DFT (r2SCAN) predicts that Ga-site Be in Ga1 In1 O4 Zn1 [R3m] (site fraction 1/4) has a total magnetic moment per cell of 1 μ_B and a highest spin magnetic moment among all atomic sites of 0.688 μ_B.

DFT (r2SCAN) gives W-site Sc in wolframite NiWO4 (site fraction 1/4) (remark: not the ground state) a total magnetic moment per cell of 5 μ_B and a highest spin magnetic moment among all atomic sites of 1.602 μ_B.

optB86b-vdW gives Y-site Ba in A-type Y2O3 [P-3m1] (site fraction 1/18) (remark: doubtful: the moment doesn't fit the electron count, so bands are partly filled on this k-mesh) a total magnetic moment per cell of 0.729 μ_B and a highest spin magnetic moment among all atomic sites of 0.076 μ_B.

DFT (PBEsol) gives vanadium-site Nb in O7 Si2 Sr1 V1 [P21/m] (site fraction 1/4) (remark: doubtful: it relaxed to a cell whose proportions differ from the given one's by over 8%) a total magnetic moment per cell of 2 μ_B and a highest spin magnetic moment among all atomic sites of 0.734 μ_B.